According to DFT-HSE06, the ordered ZnSe₀.₄Te₀.₆(100) surface (space group Imm2) (6.3 Å film) has an ionization potential of 5.96 eV.

According to optPBE-vdW, the HfSr₂S₄(100) surface (space group Pbam) (14.6 Å film) has an ionization potential of 5.36 eV.

According to MS1, the ordered Sr₀.₅Ca₀.₅AgAs(11-20) surface (space group P-3m1) (11.1 Å film) has an ionization potential of 3.65 eV.

According to r2SCAN+D3(BJ), the VCa₃N₃(001) surface (space group Cmcm) (7.5 Å film) has an ionization potential of 2.99 eV.

At the mTASK level, the (001) surface of SnF3 (space group Fm-3m) (13.0 Å film) shows an ionization potential of 7.71 eV.

At the DFT-HSE06 level, the In₂Cs₂As₂O(010) surface (space group C2/m) (6.5 Å film) shows an ionization potential of 4.16 eV.

According to DFT-HSE06, the (100) surface of Ti2VO6 (space group Pnnm) (7.0 Å film) has an ionization potential of 7.13 eV.

According to optB86b-vdW, a 2D form of MgPSe₃ (space group R-3) (2 layers) has an ionization potential of 6.06 eV.